{"formula": "interstitial O at the interfaces of SiO₂ with both polar surfaces of 4H-SiC", "case": "0.6 Å into the amorphous SiO2 from interface 2, the C face, (000-1), of 4H-SiC against SiO2, bonded to 2 Si at charge 0, bonded to 2 Si at charge -2", "xc": "HISS", "remark": "one site in one model; includes a wider rearrangement of the stack; its rebonding leaves an atom further out short of a bond; the defect moves or rebonds away from this site; not converged with the cell's size; the same calculation in HSE06 missed its lab check", "transition level above valence band of 4H-SiC (0/-2) [eV]": 3.18}
{"formula": "C_Si near the 4H-SiC(0001)/Al₂O₃ interface", "case": "0.6 Å into the 4H-SiC from interface 2, the C face, (000-1), of 4H-SiC against Al2O3, at a site bonded to 4 C", "xc": "HSE", "remark": "one site in one model; includes a wider rearrangement of the stack; not converged with the cell's size; this method missed its lab check", "transition level above valence band of 4H-SiC (-1/-2) [eV]": 2.63, "transition level below conduction band of 4H-SiC (-1/-2) [eV]": 0.50, "transition level above valence band of amorphous Al2O3 (-1/-2) [eV]": 5.09, "transition level below conduction band of amorphous Al2O3 (-1/-2) [eV]": 0.35}